When Ge substituting for C (GeC) in 4H-silicon carbide (polytype: 4H, site: C (hexagonal), charge: +1, unpaired electrons: 1, defect conc.: 1E20/cm³, free-carrier scattering: not included) is calculated with PBEsol (partly with r2SCAN force constants) + T-matrix and Boltzmann transport (remark: the same calculation in r2SCAN missed its lab check on dopants that give free carriers; the defect's scattering is probably a little low; leaves out scattering by the defect's spin or reorientation; rough, as its electronic state depends on the k-points; sensitive to a small gap between the defect's levels), the mode-averaged phonon-defect scattering rate at ν = 2 THz is 1.4 ns⁻¹, the mode-averaged phonon-defect scattering rate at ν = 3 THz is 12 ns⁻¹, the mode-averaged phonon-defect scattering rate at ν = 4 THz is 160 ns⁻¹, the mode-averaged phonon-defect scattering rate at ν = 6 THz is 150 ns⁻¹, the mode-averaged phonon-defect scattering rate at ν = 8 THz is 160 ns⁻¹ and the mode-averaged phonon-defect scattering rate at ν = 12 THz is 120 ns⁻¹.